Calculations on substitutional Ti on the Ni site at the Σ5(310)[001] symmetric tilt grain boundary of CsCl-type NiAl (solute coverage 3.86 atoms/nm²) with LAK + Landauer transport (remark: the same calculation in r2SCAN missed its lab check on pure metals' clean boundaries; may not be converged) yield a change in specific resistance relative to the clean grain boundary of 0.554 fΩ m², a resistance–area product (RA) of 1.15 fΩ m², an average electron reflection coefficient of 53.4 % and a G/A (Landauer) of 0.4650 ×10¹⁵ S/m². Calculations on interstitial C at the Σ7 (321)[-111] symmetric tilt grain boundary in CsCl-type RuAl (solute coverage 1.0 atoms/nm²) with r2SCAN + Landauer transport (remark: this method missed its lab check on pure metals' clean boundaries; may not be converged) yield a change in specific resistance relative to the clean grain boundary of -0.1 fΩ m², a resistance–area product (RA) of 1.02 fΩ m², an average electron reflection coefficient of 58.3 % and a G/A (Landauer) of 0.5700 ×10¹⁵ S/m². With LAK + Landauer transport, we obtain for Cl at the Σ9 (221)[1-10] symmetric tilt grain boundary in fcc Ir (substituting for Ir, 1.13 solute atoms per nm²) (remark: the same calculation in r2SCAN missed its lab check on pure metals' clean boundaries; may not be converged) a change in specific resistance relative to the clean grain boundary of 0.049 fΩ m², a resistance–area product (RA) of 0.723 fΩ m², an average electron reflection coefficient of 58.2 % and a G/A (Landauer) of 0.8049 ×10¹⁵ S/m². Calculations on Si impurity at the hcp Ru (202̄1)[12̄10] symmetric tilt GB (substitutional solute on the Ru site, 1.39 atoms nm⁻²) with PBEsol + Landauer transport (remark: the same calculation in r2SCAN missed its lab check on pure metals' clean boundaries; may not be converged) yield a change in specific resistance relative to the clean grain boundary of 0.054 fΩ m², a resistance–area product (RA) of 0.526 fΩ m², an average electron reflection coefficient of 44.0 % and a G/A (Landauer) of 0.8365 ×10¹⁵ S/m². With LAK + Landauer transport, we obtain for NiSi (MnP-type) (101) twin GB with B interstitials (solute coverage 0.99 atoms/nm²) (remark: the same calculation in r2SCAN missed its lab check on pure metals' clean boundaries; a lower structure may exist; may not be converged) a change in specific resistance relative to the clean grain boundary of -0.22 fΩ m², a resistance–area product (RA) of 1.53 fΩ m², an average electron reflection coefficient of 48.6 % and a G/A (Landauer) of 0.3176 ×10¹⁵ S/m². Calculations on interstitial oxygen at the asymmetric 35.4° Σ27 grain boundary (1 4̄ 1)/(1̄1 4̄ 5) in face-centred cubic rhodium (site no. 3 of 146 in order of increasing energy from a machine-learning potential, 1.09 solutes per nm²) with LAK + Landauer transport (remark: the same calculation in r2SCAN missed its lab check on pure metals' clean boundaries) yield a change in specific resistance relative to the clean grain boundary of 0.023 fΩ m², a resistance–area product (RA) of 0.455 fΩ m², a 1 − T̄ for electrons incident from the (1 4̄ 1) grain (T̄ = mean transmission probability) of 52.2 %, a 1 − T̄ for electrons incident from the (1̄1 4̄ 5) grain (T̄ = mean transmission probability) of 51.8 % and a G/A (Landauer) of 1.142 ×10¹⁵ S/m². Calculations on interstitial O solute atom at the Σ27 asymmetric grain boundary of bcc Mo, (1 4̄ 1)/(1̄1 4̄ 5), 35.4° (site no. 64 of 87 in order of increasing energy from a machine-learning potential, 0.79 solutes per nm²) with r2SCAN + Landauer transport (remark: this method missed its lab check on pure metals' clean boundaries; the solute changed the boundary's structure) yield a change in specific resistance relative to the clean grain boundary of 0.139 fΩ m², a resistance–area product (RA) of 1.08 fΩ m², a 1 − T̄ for electrons incident from the (1 4̄ 1) grain (T̄ = mean transmission probability) of 57.2 %, a 1 − T̄ for electrons incident from the (1̄1 4̄ 5) grain (T̄ = mean transmission probability) of 56.6 % and a G/A (Landauer) of 0.5253 ×10¹⁵ S/m². Calculations on C at the (114)[11̄0] Σ9 STGB of fcc Cu (at interstitial sites, 3.69 atoms nm⁻² of solute) with PBEsol + Landauer transport (remark: the same calculation in r2SCAN missed its lab check on pure metals' clean boundaries; a lower structure may exist; the solute changed the boundary's structure; may not be converged) yield a change in specific resistance relative to the clean grain boundary of 0.282 fΩ m², a resistance–area product (RA) of 0.399 fΩ m², an average electron reflection coefficient of 31.2 % and a G/A (Landauer) of 0.7810 ×10¹⁵ S/m². With PBEsol + Landauer transport, we obtain for the Σ5 (310)[001] symmetric tilt grain boundary in L1_2-type Al₃Sc doped with interstitial carbon (solute coverage 0.95 atoms/nm²) (remark: the same calculation in r2SCAN missed its lab check on pure metals' clean boundaries; may not be converged) a change in specific resistance relative to the clean grain boundary of 0.17 fΩ m², a resistance–area product (RA) of 1.92 fΩ m², an average electron reflection coefficient of 52.8 % and a G/A (Landauer) of 0.2743 ×10¹⁵ S/m². Calculations on C substituting for Si at the (101) twin boundary in C54 TiSi2 (1.24 solute atoms per nm², with a the shortest axis and c the longest) with LAK + Landauer transport (remark: the same calculation in r2SCAN missed its lab check on pure metals' clean boundaries; may not be converged) yield a change in specific resistance relative to the clean grain boundary of 0.034 fΩ m², a resistance–area product (RA) of 0.998 fΩ m², an average electron reflection coefficient of 39.2 % and a G/A (Landauer) of 0.3931 ×10¹⁵ S/m². With r2SCAN + Landauer transport, we obtain for S_Mo at the (112)[11̄0] STGB in C11b MoSi₂ (solute coverage 2.44 atoms/nm²) (remark: this method missed its lab check on pure metals' clean boundaries; the functionals differ widely on the added resistance; may not be converged; sensitive to the cell, as the crystal has few channels) a change in specific resistance relative to the clean grain boundary of -0.5 fΩ m², a resistance–area product (RA) of 14.4 fΩ m², an average electron reflection coefficient of 65.1 % and a G/A (Landauer) of 0.04533 ×10¹⁵ S/m².